First-principles data

r2SCAN+rVV10 run on Q³ α-cristobalite SiO2(101) surface (4.9 SiOH nm⁻²), band of the rock of CH3 bonded to Si (mixed with the antisymmetric Si-C stretch of CH3 bonded to Si; the 2nd highest in wavenumber of 3 such; 2 modes per cell) at the reacting site before the step O-SiMe3* + SiCl4 → O-SiCl3* + SiMe3Cl (earlier: SiMe3(NMe2) binds at O-H and loses NMe2 as HNMe2), lateral cell size 1.6 nm² (remark: such values missed their lab check in r2SCAN+rVV10) finished: harmonic wavenumber (intensity-weighted mean) = 763 cm-1, harmonic wavenumber with D in place of H = 622 cm-1